## Yb2O2(SO4) in C2/c, monoclinic
r²SCAN results
⟨V_Bader⟩(Yb): 12.3 Å^3
⟨V_Bader⟩(S): 3.2 Å^3
⟨V_Bader⟩(O): 12.4 Å^3

## ScFePt6 in P4/mmm, tetragonal
r²SCAN results
⟨V_Bader⟩(Sc): 9.0 Å^3
⟨V_Bader⟩(Fe): 9.6 Å^3
⟨V_Bader⟩(Pt): 17.2 Å^3

## Fe3Co5 in P4/mmm, tetragonal
r²SCAN results
⟨V_Bader⟩(Fe): 10.8 Å^3
⟨V_Bader⟩(Co): 11.6 Å^3

## Sc3TiO6 in P-1, triclinic
r2SCAN+U results
⟨V_Bader⟩(Sc): 8.7 Å^3
⟨V_Bader⟩(Ti): 8.1 Å^3
⟨V_Bader⟩(O): 13.8 Å^3

## MgPd5P in P4/mmm, tetragonal
r²SCAN results
⟨V_Bader⟩(Mg): 5.4 Å^3
⟨V_Bader⟩(Pd): 17.6 Å^3
⟨V_Bader⟩(P): 12.2 Å^3

## CsLi(NH2)2 in P6_222, hexagonal
r²SCAN results
⟨V_Bader⟩(Cs): 35.8 Å^3
⟨V_Bader⟩(Li): 3.2 Å^3
⟨V_Bader⟩(N): 19.0 Å^3
⟨V_Bader⟩(H): 4.7 Å^3

## SrSn(AsO4)2 in P-3
r²SCAN results
⟨V_Bader⟩(Sr): 18.1 Å^3
⟨V_Bader⟩(Sn): 9.6 Å^3
⟨V_Bader⟩(As): 7.7 Å^3
⟨V_Bader⟩(O): 15.3 Å^3

## LaTmS3 in P21/m
r²SCAN results
⟨V_Bader⟩(La): 20.4 Å^3
⟨V_Bader⟩(Tm): 14.5 Å^3
⟨V_Bader⟩(S): 27.3 Å^3